Computed values

| Formula | Symmetry | System | Method | Result |
|---|---|---|---|---|
| O3-sodium titanium disulfide | - | - | r2SCAN+rVV10 | density 3.09 g/cm³; energy above competing phases -50 meV/atom; cohesive energy 4.66 eV/atom; states at Fermi level 0.25 per eV per atom |
| Co3LaNi2 | P6/mmm, No. 191 | double counting: fixed, kelvin: 600 | PBEsol+DMFT at 600 K with a fixed double counting, paramagnetic | paramagnet's gap by DMFT 0.0 eV; mass enhancement by DMFT 2.2; electronic heat capacity coefficient γ by DMFT, per formula unit 98.3 mJ/(mol K²); paramagnet's largest lasting local moment along one axis by DMFT 0.8 μB; largest instantaneous local moment along one axis by DMFT 1.62 μB |
| MnPdF6 | R-3 | - | DFT (r2SCAN) | net magnetic moment 0.12 μB per atom |
| β-arsenic telluride | - | - | r2SCAN+D4 | exfoliation energy 18.2 meV/Å² |